Calculated properties

AMSET (on r2SCAN's bands) gives In2Te5 (indium telluride) (C2/m, no. 12) (light: sun, lifetime: 1, gap: HSE06, bands: semilocal) an electron mobility μn in the solar cell of 53.0 cm²/(V s) and a μh in the photovoltaic cell of 34.0 cm²/(V s).
AMSET (on r2SCAN's bands) predicts that Rb2PtTe2 (rubidium platinum telluride) (Immm, no. 71) (light: sun, lifetime: 1, gap: HSE06, bands: semilocal) has an electron mobility μn in the solar cell of 23.8 cm²/(V s) and a μh in the photovoltaic cell of 4.1 cm²/(V s).